Calculated properties

[r²SCAN] Ba₄Pd₄LiAg₃Zn₄ (R3m): electronic density of states near the Fermi level (within about 0.4 eV) = 0.406 states/eV per atom, alloy formation enthalpy from the R3m parent compounds BaPdAgZn and BaPdLiZn = -6.607 meV per atom
[HSE06] scheelite calcium tungsten oxide, calcium-site hafnium (Hf_Ca), Hf doping level: 25%: calculated widest gap in the density of states around EF = 2.942 eV, calculated E_gap (HOMO-LUMO) = 0.438 eV, total spin moment per cell = 2 μB, maximum atom-resolved spin moment = 0.795 μB
[LDA] Mo3Ir (Pm-3n), Pb substituting for Ir, 25% Pb: electronic density of states near the Fermi level (within about 0.4 eV) = 0.915 states/eV per atom
[r²SCAN] La₂Au₂Al (101) surface (P4/mbm), 10.8 Å thick: electronic density of states near the Fermi level (within about 0.2 eV) = 0.672 states/eV per atom
[optPBE-vdW] D03 triiron silicide, silicon-site nickel (Ni_Si), sublattice concentration 1/8: electronic density of states near the Fermi level (within about 0.4 eV) = 0.988 states/eV per atom, spin polarisation of the electronic states near the Fermi level = -8.06 %, total spin moment per cell = 43.5 μB, maximum atom-resolved spin moment = 2.470 μB
[r2SCAN+D3(BJ)] ordered Hf₀.₅Zr₀.₅S₁.₂₅Te₀.₇₅ (P1): electronic density of states near the Fermi level (within about 0.4 eV) = 0.185 states/eV per atom
[PET-MAD-S 1.6 (machine-learned potential)] ordered LiMg₀.₂₅Zn₀.₂₅Cd₀.₅As (I-42m): average volume per atom = 19 Å3/atom
[PET-MAD-S 1.6 (machine-learned potential)] Fr6H2Br3F (Cm): isotropic shear modulus μ (Hill approximation) = 5.01 GPa, Hill-averaged Young's modulus = 12.92 GPa, ω_max(Γ) of the simulation cell = 464.5 cm-1, alloy formation enthalpy from the P-3m1 parent compounds Fr₃HF₂ and Fr₃HBr₂ = 15.30 meV per atom, Poisson's ratio (Voigt–Reuss–Hill average) = 0.290, longitudinal sound velocity vl (polycrystalline) = 1.744 km/s
[PBEsol+DMFT] triclinic ruthenium tetraphosphide: largest screened d-shell local moment in the paramagnetic phase = 0.000 μB, maximum equal-time d-shell moment = 1.343 μB
[r2SCAN-L] Na₃BrI₂ (110) surface (I4/mmm), 12.6 Å thick (remark: doubtful: it includes the strain energy of another functional's geometry): surface formation energy = 0.1 J/m²
[PBEsol] Sr₂LaSc₃Sn₂O₁₂ (R3): average volume per atom = 13 Å3/atom
[LDA] YScO₄ (Cm), yttrium-site calcium (Ca_Y), sublattice concentration 1/4: total spin moment per cell = 1 μB, maximum atom-resolved spin moment = 0.106 μB